DFT results

Q: What does MACE-MPA-0+D3(BJ) (machine-learned potential) give for InGa2AlO6 in Cm?
A: The Hill-averaged shear modulus GH is 52.27 GPa, the Young's modulus E in the Hill approximation is 139.5 GPa, the Poisson's ratio (Voigt–Reuss–Hill average) is 0.334, the polycrystalline longitudinal elastic wave velocity vl is 6.136 km/s, the speed of sound (shear waves, polycrystal) is 3.063 km/s and the Debye temperature from elastic constants is 456.7 K.